Cs2PaI4Br2 [C2/m] was studied in HSE, where its computed min. direct gap equals 3.26 eV.
K3Tm3NpS8 [R-3m] was studied in HSE (remark: 4f levels left out), where its computed min. direct gap equals 3.13 eV.
La4As2N2Se [C2/m] was studied in HSE, where its computed min. direct gap equals 0.27 eV, its computed SOC-corrected band gap equals 0.24 eV and its computed smallest direct gap including spin–orbit coupling (SOC) equals 0.27 eV.
MgAl2Te2Se2 [C2] was studied in r²SCAN+rVV10, where its computed min. direct gap equals 2.43 eV and its computed SOC-corrected band gap equals 2.29 eV.
Within HSE, Ba2AgCuSe2F2 [P-4m2] is found to have a computed min. direct gap of 2.41 eV and a computed SOC-corrected band gap of 2.36 eV.
SrTiF5 [C2/c] was studied in HSE, where its computed min. direct gap equals 3.58 eV.
KTl2InF6 [P21/c] was studied in r²SCAN, where its computed min. direct gap equals 4.70 eV and its computed SOC-corrected band gap equals 4.52 eV.
Within r²SCAN, SrMgBe2H8 [P-3] is found to have a computed min. direct gap of 5.15 eV.
KNa2AlO3 [Pnma] was studied in HSE, where its computed min. direct gap equals 4.87 eV and its computed SOC-corrected band gap equals 4.83 eV.
CmHI2 [R3m] was studied in HSE, where its computed min. direct gap equals 3.76 eV and its computed SOC-corrected band gap equals 3.30 eV.
C18H34N4O10U [P-1] was studied in HSE, where its computed min. direct gap equals 3.65 eV, its computed SOC-corrected band gap equals 3.47 eV and its computed smallest direct gap including spin–orbit coupling (SOC) equals 3.47 eV.
Within HSE, Sc2TiVO6 [R3] is found to have a computed min. direct gap of 1.99 eV.
Sr2CrSnO6 [P4/mmm] was studied in HSE, where its computed min. direct gap equals 2.41 eV and its computed SOC-corrected band gap equals 2.39 eV.
NaAg3F6 [Amm2] was studied in HSE, where its computed min. direct gap equals 0.77 eV.
Fr2TaSCl5 [I4mm] was studied in HSE, where its computed min. direct gap equals 3.49 eV, its computed SOC-corrected band gap equals 3.33 eV and its computed smallest direct gap including spin–orbit coupling (SOC) equals 3.43 eV.
Al2SiO5 [Pnnm] was studied in HSE, where its computed min. direct gap equals 6.83 eV and its computed SOC-corrected band gap equals 6.83 eV. In the lab, it shows a band gap of 9.2 eV (andalusite, 300 K, normal-incidence specular reflectance).
NH6AsO4 [I-42d] was studied in HSE, where its computed min. direct gap equals 6.45 eV and its computed SOC-corrected band gap equals 6.32 eV.
Within HSE, Sr2ScTaS6 [P21/c] is found to have a computed min. direct gap of 1.73 eV, a computed SOC-corrected band gap of 1.63 eV and a computed smallest direct gap including spin–orbit coupling (SOC) of 1.63 eV.
Within HSE, Na5CrCl8 [Cmmm] is found to have a computed min. direct gap of 4.37 eV.
Li2PaTaO6 [P21/c] was studied in HSE, where its computed min. direct gap equals 4.89 eV, its computed SOC-corrected band gap equals 4.74 eV and its computed smallest direct gap including spin–orbit coupling (SOC) equals 4.74 eV.
Ba5SrO6 [C2/m] was studied in HSE, where its computed min. direct gap equals 3.48 eV and its computed SOC-corrected band gap equals 3.45 eV.
Within HSE, PrGdCu2O2S2 [P4mm] (remark: 4f levels left out) is found to have a computed min. direct gap of 2.79 eV.
C8H20AlNO [P-1] was studied in HSE, where its computed min. direct gap equals 6.17 eV and its computed SOC-corrected band gap equals 6.07 eV.
PuO(CO3) [P63/mmc] was studied in HSE, where its computed min. direct gap equals 3.32 eV.
Within r²SCAN+U, Ag2ZnNiF6 [P-1] is found to have a computed min. direct gap of 2.33 eV.
CsCrUO6(OH)·H2O [P21/c] was studied in HSE, where its computed min. direct gap equals 3.89 eV, its computed SOC-corrected band gap equals 3.76 eV and its computed smallest direct gap including spin–orbit coupling (SOC) equals 3.76 eV.
Within r²SCAN, Rb2TiCl2F4 [C2/m] is found to have a computed min. direct gap of 3.76 eV.
Within HSE, GaV2S4 [Imm2] is found to have a computed min. direct gap of 0.86 eV.
CsNbS3 [P21/m] was studied in HSE, where its computed min. direct gap equals 1.53 eV and its computed SOC-corrected band gap equals 1.46 eV.
CsPu(SO4)2 [P-1] was studied in r²SCAN, where its computed min. direct gap equals 1.20 eV and its computed SOC-corrected band gap equals 1.04 eV.
VO2 [Pnma] was studied in HSE, where its computed min. direct gap equals 2.58 eV.
RbNaAgP [P21/m] was studied in HSE, where its computed min. direct gap equals 1.84 eV and its computed SOC-corrected band gap equals 1.51 eV.